Compound, System, Theory, Remark, Result
SiH3Cl(ads) on PtSi(011) (b < a < c setting) with outermost Si layer, -, RPBE//rev-vdW-DF2, the same calculation in rev-vdW-DF2 missed its lab check, "adsorption energy (negative values indicate binding) 0.19 eV; formation energy (gas-phase references: SiH4, HCl, H2) -0.50 eV"
amorphous oxide with a metal composition of In:Ga:Zn = 1:3:6, "Zn atom (bonded to 4 O; 3.15 Å from the defect) at an O vacancy holding one H (charge -1; as H on metal; the missing O was bonded to 1 In and 2 Zn; nearest metals Zn at 1.8 Å, In at 2.1 Å, Zn at 2.8 Å, Zn at 2.8 Å and Zn at 3.0 Å)", HSE06 on r2SCAN geometries, "such values missed their lab check; a learned potential made the glass; it may ionize in a larger cell; metals trap two of the electrons, and in HSE06 such forms are almost never as stable as charge +1", ⁶⁷Zn quadrupolar coupling constant C_Q 22.5 MHz
amorphous oxide with a metal composition of In:Ga:Zn = 4:1:1, "O atom (bonded to 2 In and 2 Ga at 1.86 to 2.29 Å), sample 1, generated by quenching, no defect introduced", r2SCAN with semicore states, such values missed their lab check; a learned potential made the glass, ¹⁷O C_Q -2.46 MHz
O adatom on freestanding monolayer 1T-HfS2, -, r2SCAN+rVV10+SOC, the same atoms are lower as another defect; one charge is never the lowest in HSE06 (negative U); such values missed their lab check, (2+/+) level relative to the valence band maximum -0.36 eV; (2+/+) level's depth below the conduction band minimum 1.92 eV; ε(+2/+1) − E_vac -7.00 eV
elementary step Ru(C6H6)* + * → Ru* + C6H6* on Ru(10-15), -, RPBE//rev-vdW-DF2, this method puts whole depositions too far uphill, "energy change of the surface reaction, each species adsorbed on its own 0.32 eV"
amorphous Ta2O5 with 4.7 OH per nm², "MoO2Cl2 adsorbed on a full inhibitor layer of butanethiol (bound by BuSH + OH* → C4H9S* + H2O; 3.1 per nm²), less one molecule per cell,, 1.27 nm² cell", optB88-vdW//r2SCAN+rVV10, not checked against measurements; one patch of a glass that a learned potential made; the slab has a lower form, molecular adsorption energy (negative if bound) -0.99 eV
dissociative electron attachment to gas-phase MnOBr2 yielding MnBr2⁻ + O, -, ωB97M-V//ωB97X-D3(BJ), "not checked against measurements; unsure, as CCSD(T) disagrees", thermochemical threshold Eth(0 K) 0.41 eV
TiN(111) with a complete O monolayer at the would-be N positions and 1/3 ML of H bound to O, "C atom (in C6H19N2Si, which has no bond to the surface; bonded to 3 H and Si; C-Si 1.84 Å) of reacted SiMe2(NMe2)2 (turned into C6H19N2Si (with H from the slab, with no bond to the surface)), adsorbate coverage of 1.08 per nm²", r2SCAN on r2SCAN+rVV10 geometries, an idealized termination; other products may be lower, Bader charge on C in the ground state -0.83 e
SiGe (F-43m) with C on 1.56% of the Si sites (3.7×10²⁰ cm⁻³), "ordered alloy, periodic array of neutral dopants, at the undoped r2SCAN lattice, no spin-orbit coupling", LAK on r2SCAN geometries, not checked against measurements, "v_doped/v_undoped (conduction band velocity, supercell folding corrected, at the filling level for one electron per dopant) 0.95; unfolded conduction band (CB) weight at the Fermi level for an electron density equal to the dopant density 68 %; contribution of carbon orbitals to the conduction band at the hypothetical Fermi surface for one electron per dopant 5.9 %; host CB weight on the substitution site before doping (at EF for one electron per dopant) 0.7 %"
2×1-reconstructed Ge(100) with both atoms of each dimer terminated by one H apiece, "reaction Ge2H6 → GeH2(GeH3)* + H*, surface cell area 1.28 nm², p = 10 Pa", transition-state theory on rev-vdW-DF2//r2SCAN+rVV10, this method missed its lab check on sticking probabilities; with estimated vibrations, log10 of the forward rate constant from the adsorbed state (s⁻¹) at 250 °C -2.5
dried amorphous SiO2 surface exposing strained Si sites (free OH density 1.4 nm⁻²), "reaction Si2H6 → SiH2(SiH3)* + H* (opening one of the surface's Si-O bonds), in-plane cell area 1.45 nm²", rev-vdW-DF2//r2SCAN+rVV10, not checked against measurements; one patch of a glass that a learned potential made; the slab has a lower form, E(adsorbed products) − E(separated reactants) -1.54 eV
low-density amorphous InGaZnO4 (4.75 g/cm³), "O atom (of a hydroxyl; neighbours Zn at 2.02 Å (which has 4 O), In at 2.09 Å (5 O); H at 0.982 Å; 0.98 Å from the defect) at interstitial H (charge -1; as a hydroxyl; nearest metals Zn at 2.4 Å, In at 2.6 Å, In at 2.6 Å, In at 2.9 Å and Zn at 3.2 Å)", r2SCAN ΔSCF, "a learned potential made the glass; it may ionize in a larger cell; metals trap two of the electrons, and in HSE06 such forms are almost never as stable as charge +1; without the cell's charged background, about 0.2 eV higher per unit of positive charge", ΔBE(O 1s) relative to the O mean in the defect-free film 1.08 eV